According to r²SCAN, an AlGa3Mg3(101) slab in Imm2 has a surface energy of 0.70 J/m2.
At the r²SCAN level, an Al3NiZr2(21-31) slab in R-3m shows a work function of 3.85 eV.
At the GGA-PBEsol level, scandium monotelluride in P63/mmc shows a bulk modulus of 72 GPa.
At the r²SCAN level, SnIn2Te in I-42d shows an electron mass in the lightest direction of 0.03 mₑ, an electron mass in the heaviest direction of 0.03 mₑ, an electrons' distance to the next band at their edge of 1.31 eV, an electrons' least distance to the next band, among the states near their edge of 1.22 eV, a distance from the electrons' edge to the other spin's of 0.00 eV and a hole mass in the lightest direction of 0.45 mₑ.
At the r2SCAN+rVV10 level, Ag2GeTe3 in Imm2 shows a volume of 30.8 Å³/atom.
According to r²SCAN, Ca5Si2Bi in I4/mcm has a volume of 28.4 Å³/atom.
According to r²SCAN, Sc4ZnIn3 in P4/mmm has a shear modulus of 37 GPa and a Young's modulus of 96 GPa.
At the r²SCAN level, Sc6Co5 in Immm shows a shear modulus of 50 GPa and a Young's modulus of 126 GPa.